Simulation summary

When Hf2CuGe2 (#12) is calculated with SevenNet-0 (machine-learned potential), the min. optical phonon freq. at Γ (imag. as negative) is 48.75 1/cm.